formula & case & method & remark & smallest bond length d(Hf–O) [angstrom] & maximum Hf–O bond length [angstrom] & smallest bond length d(Hf–F) [angstrom] & maximum Hf–F bond length [angstrom] & d(Hf–F_ads) [angstrom] \\
\hline
a-HfO$_2$ (6.7 F/nm²) & surface Hf atom (bonded to 4 O and 2 F, and to F of the adsorbate; 3.4 Å below the adsorbate-free surface's top heavy atom) beside intact adsorbed WF6, adsorbed at an areal density of 0.84/nm² & r²SCAN+rVV10 & one small patch, and a learned potential made the glass; the surface is metastable, as it has a lower form; a bond of the surface opens & 2.01 & 2.57 & 2.10 & 2.14 & 2.09 \\